First-principles data

crystal & system & theory & remark & TS bond distance Sn-Ge, shorter of the two bonds formed in the reaction [Å] & TS bond distance Sn-Ge, longer of the two bonds formed in the reaction [Å] & lower bound on the TS imaginary frequency [cm⁻¹] \\
\hline
unpassivated, adsorbate-free Ge(001) surface, 2×1 & reaction SnCl2(g) → SnCl2* (addition to dangling bonds; the Sn atom bridges the two sites) at neighbouring atoms of two dimers in one row (bare Ge and bare Ge), A = 2.56 nm² per surface cell & r2SCAN+rVV10 & the saddle may be that of another motion & 2.68 & 3.11 & 28 \\